Simulation summary

1. Pd$_6$S in P$\bar{3}$1c, Pt atom occupying a Pd lattice site, 1 in every 36 substituted: DFT-HSE06 density of states within about 0.4 eV of the Fermi level 0.386 states/eV per atom
2. InCrO$_3$ in Pnma, (001) slab, 10.3 Å thick film: DFT-HSE06 (remark: not the ground state) ionization potential 6.24 eV
3. HfTaSe in P4/nmm, Mo atom occupying a Ta lattice site, 1 in every 8 substituted: r²SCAN+D3(BJ)-ATM density of states within about 0.4 eV of the Fermi level 0.493 states/eV per atom
4. UAsTe in P4/nmm, (100) surface, 10.2 Å film: PBEsol+SOC work function 4.28 eV
5. RhCu8 in I4/mmm, (110) surface, 5.4 Å film: DFT-r2SCAN work function 4.55 eV
6. KHO in P21/c: TASK theoretical smallest direct gap 7.344 eV
7. ScZr$_3$Zn$_8$ in P3m1, Hf atom occupying a Zr lattice site (next to 12 Zn and 4 Zr), 1 in every 9 substituted: DFT-HSE06 density of states within about 0.4 eV of the Fermi level 0.702 states/eV per atom
8. K2LaReN4 in I-4: optPBE-vdW hole mass (harmonic mean over directions) 2.600 m_e
9. ZnSnAsSb in Cc: DFT-PBEsol shear modulus (Hill average) 27.19 GPa, Young's modulus (Hill average) 69.78 GPa, Poisson's ratio (Hill average) 0.283, longitudinal speed of sound in a polycrystal 3.981 km/s, transverse speed of sound in a polycrystal 2.190 km/s, elastic Debye temperature 239.7 K
10. W$_8$Ru$_6$CoNi in Cmmm: vdW-DF2 theoretical band gap 0.00 eV
11. Pd6Ga8Al in R-3, (0001) surface, 10.3 Å film: DFT-r2SCAN work function 4.42 eV
12. double perovskite La$_2$FeCoO$_6$ in R$\bar{3}$: HSE12 net magnetic moment 0.50 μB per atom